Zr2VN3 in Amm2, on the lattice of Nb2VN3
functional: DFT (PBEsol)
mean NN distance: 2.134 Å
mean distance d_avg of the 6 nearest atoms from the Zr site: 2.200 Å

CdZnSSe in P3m1, -2.4% (0001) biaxial strain, out-of-plane dimension fixed
functional: HSE06 hybrid DFT
mean NN distance: 2.419 Å
shortest center-to-vertex distance in the Cd coordination polyhedron: 2.491 Å
longest Cd–X distance (X = first-shell neighbor): 2.616 Å

aluminum nitride in Fm-3m, -1.5% (111) biaxial strain, out-of-plane dimension fixed
functional: r2SCAN meta-GGA
mean NN distance: 1.997 Å
shortest center-to-vertex distance in the Al coordination polyhedron: 1.997 Å
longest Al–X distance (X = first-shell neighbor): 1.997 Å

cubic CsCdCl3 in Pm-3m, +4.5% biaxial strain in the (001) plane, other dimensions held
functional: r2SCAN meta-GGA
mean NN distance: 2.912 Å
shortest center-to-vertex distance in the Cl coordination polyhedron: 2.630 Å
longest Cl–X distance (X = first-shell neighbor): 2.748 Å

copper germanium telluride in Imm2, uniaxial [001] strain of -2.25%, laterally clamped
functional: r2SCAN meta-GGA
mean NN distance: 2.547 Å
shortest center-to-vertex distance in the Ge coordination polyhedron: 2.601 Å
longest Ge–X distance (X = first-shell neighbor): 2.691 Å

CdPbS2 in R3m, on the lattice of CdHgS2
functional: HSE06 hybrid DFT
mean NN distance: 2.537 Å
mean distance d_avg of the 4 nearest atoms from the Pb site: 2.700 Å

NiSiGe in Pmn2_1, constrained to the PtSiGe lattice
functional: r2SCAN meta-GGA
mean NN distance: 2.398 Å
mean distance d_avg of the 8 nearest atoms from the Ni site: 2.573 Å

CsRbHOBr in P1, constrained to the CsRbHOCl lattice
functional: DFT (PBEsol)
mean NN distance: 2.022 Å
average first-shell bond length around the Br site: 2.580 Å

ZrSi2-type hafnium digermanide, uniaxial [001] strain of +2%, laterally clamped
functional: r2SCAN meta-GGA
mean NN distance: 2.696 Å
shortest center-to-vertex distance in the Ge coordination polyhedron: 2.613 Å
longest Ge–X distance (X = first-shell neighbor): 2.886 Å

Ti2As (titanium arsenide) in P4/nmm, constrained to the Sc2As lattice
functional: r2SCAN meta-GGA
mean NN distance: 2.810 Å
average first-shell bond length around the Ti site: 2.844 Å

gallium(III) sulfide in R-3c, constrained to the In2S3 lattice
functional: r2SCAN meta-GGA
mean NN distance: 2.613 Å
mean distance d_avg of the 6 nearest atoms from the Ga site: 2.628 Å

rock-salt titanium carbide, uniaxial [110] strain of +1.5%, laterally clamped
functional: r2SCAN meta-GGA
mean NN distance: 2.164 Å
shortest center-to-vertex distance in the Ti coordination polyhedron: 2.164 Å
longest Ti–X distance (X = first-shell neighbor): 2.180 Å

ZnBeSe2 in I-42d, +3% shear strain between [110] and [001]
functional: r2SCAN meta-GGA
mean NN distance: 2.285 Å
shortest center-to-vertex distance in the Zn coordination polyhedron: 2.435 Å
longest Zn–X distance (X = first-shell neighbor): 2.455 Å

Mg2Zn2Se3Te in C2, constrained to the Cd2Zn2Se3Te lattice
functional: DFT (PBEsol)
mean NN distance: 2.523 Å
mean distance d_avg of the 4 nearest atoms from the Mg site: 2.648 Å

Sr2LaTaO6 (strontium lanthanum tantalum oxide) in R-3, constrained to the Ba2LaTaO6 lattice
functional: HSE06 hybrid DFT
mean NN distance: 2.170 Å
mean distance d_avg of the 3 nearest atoms from the Sr site: 2.562 Å

Mo-Cu compound Mo3Cu in Pm-3n, constrained to the Mo3Al lattice
functional: r2SCAN meta-GGA
mean NN distance: 2.546 Å
mean distance d_avg of the 12 nearest atoms from the Cu site: 2.765 Å